With r2SCAN ΔSCF on r2SCAN+rVV10 geometries, we obtain for a Mg atom (in C5H5MgO3; bonded to C, and to 3 O of the surface) of the adsorbed product of the step O-Mg(C5H5)* + O3 → O-Mg(C5H5O3)* (earlier: MgCp2 binds at O-H and loses Cp as CpH) on hydroxyl-covered MgO(111) bearing 13.1 bridge-bonded OH per nm² (adsorbed at an areal density of 1.09/nm²) (remark: not checked against measurements; the product may have lower forms) a Mg 2p3/2 core-level shift vs. Mg bonded to 10 C in gas-phase magnesocene of -4.50 eV, an initial-state part of the Mg 2p3/2 shift (relative to Mg bonded to 10 C in gaseous MgCp2) of -3.68 eV and a final-state (screening) part of the Mg 2p3/2 shift (relative to Mg bonded to 10 C in gaseous MgCp2) of -0.82 eV.